First-principles data

crystal; space group; case; theory; remark; result; expt.
Sc3AuN; Pm-3m, #221; -; PBE; -; N(E) within ~0.2 eV of E_F 1.290 states/eV per atom; -
TaAsCl; R3m; +3.6% shear strain between [1-100] and [0001]; r2SCAN; -; "N(E) within ~0.2 eV of E_F 0.473 states/eV per atom; ⟨v_F⟩ 4.054 10⁵ m/s"; -
TaCr4CN4; P3m1, #156; -; PBE; -; N(E) within ~0.2 eV of E_F 0.591 states/eV per atom; -
Fe2Co3PtNi2; Pmmm, #47; -; PBEsol; -; "N(E) within ~0.2 eV of E_F 0.762 states/eV per atom; spin polarisation near the Fermi level -53.75 %; maximum spin magnetic moment on a single atom 2.739 μ_B"; -
Pb2Ge2Se3Te3; Cm, #8; -; PBE; -; N(E) within ~0.2 eV of E_F 0.476 states/eV per atom; -
MgPd6Au; P4/mmm, #123; +3% biaxial strain in the (110) plane; vdW-DF-C09; -; N(E) within ~0.2 eV of E_F 0.996 states/eV per atom; -
WZr4C5; R-3m, #166; -; r2SCAN; -; N(E) within ~0.2 eV of E_F 0.208 states/eV per atom; -
ThPtPb; P-62m, #189; -; PBEsol; -; N(E) within ~0.2 eV of E_F 0.703 states/eV per atom; -
CuVSSe; Pmm2, #25; -; PBE+U; -; "N(E) within ~0.2 eV of E_F 0.080 states/eV per atom; spin polarisation near the Fermi level 99.99 %; maximum spin magnetic moment on a single atom 1.975 μ_B"; -
Ta2Nb2CN3; Cm, #8; -; PBE; -; N(E) within ~0.2 eV of E_F 0.334 states/eV per atom; -
LuIn3; Pm-3m, #221; on the lattice of LaIn3; vdW-DF-cx; doubtful; "N(E) within ~0.2 eV of E_F 0.409 states/eV per atom; ⟨v_F⟩ 8.121 10⁵ m/s"; -
Ga3AsSb2; P3m1; +3.6% uniaxial strain along [1-100], other dimensions held; PBEsol; -; "N(E) within ~0.2 eV of E_F 0.037 states/eV per atom; strain energy E_s 10.05 meV atom⁻¹; uniaxial stress (tension positive) 3.414 GPa"; -
PtCu3Al6; Pm, #6; -; PBEsol; -; N(E) within ~0.2 eV of E_F 0.266 states/eV per atom; -
TaC; P63/mmc, #194; started as NiAs type; r²SCAN+rVV10; -; "N(E) within ~0.2 eV of E_F 0.354 states/eV per atom; ⟨v_F⟩ 5.243 10⁵ m/s; G_Hill 191.9 GPa; VRH-averaged elastic modulus E 478.6 GPa; E − E_rocksalt 358.4 meV atom⁻¹"; "TaC (Fm-3m): shear modulus = 221 GPa; TaC (face-centered cubic, Fm-3m): Young's modulus = 537 GPa"
NiAg3; P4/mmm, #123; -; WC; doubtful; N(E) within ~0.2 eV of E_F 0.552 states/eV per atom; -
A15 V3Ge; Pm-3n; -; r2SCAN; -; N(E) within ~0.2 eV of E_F 1.311 states/eV per atom; -
TaSiC2; P-4m2, #115; -; RPBE; -; "N(E) within ~0.2 eV of E_F 0.521 states/eV per atom; ⟨v_F⟩ 4.031 10⁵ m/s"; -
Sr2TiNbO6; P4/mmm, #123; +1.6% biaxial strain in the (100) plane; r2SCAN; -; N(E) within ~0.2 eV of E_F 0.212 states/eV per atom; -
cubic SrRuO3; Pm-3m; at 10 GPa; PBE; -; "N(E) within ~0.2 eV of E_F 0.545 states/eV per atom; spin polarisation near the Fermi level 4.74 %; maximum spin magnetic moment on a single atom 0.761 μ_B"; SrRuO3 (perovskite, Pnma) at ambient pressure: ordered moment = 1.4 μB (for Ru, neutron diffraction)
B27-TiB; -; +4.5% shear strain between [100] and [001]; LDA; -; N(E) within ~0.2 eV of E_F 0.520 states/eV per atom; -
C15 MgZn2; -; -2% biaxial strain in the (001) plane; r2SCAN; -; "N(E) within ~0.2 eV of E_F 0.212 states/eV per atom; mean in-plane normal stress in the tension-positive convention -3.505 GPa"; -
InGaNAs; P3m1, #156; -1.2% uniaxial strain along [11-20]; PBEsol; -; "N(E) within ~0.2 eV of E_F 0.122 states/eV per atom; strain energy E_s 0.681 meV atom⁻¹; uniaxial stress (tension positive) -1.015 GPa"; -
VGe2As; -; isolated sheet; PBEsol; -; N(E) within ~0.2 eV of E_F 0.404 states/eV per atom; -
BaMgAsCl; P4/nmm, #129; -; PBE; -; N(E) within ~0.2 eV of E_F 0.159 states/eV per atom; -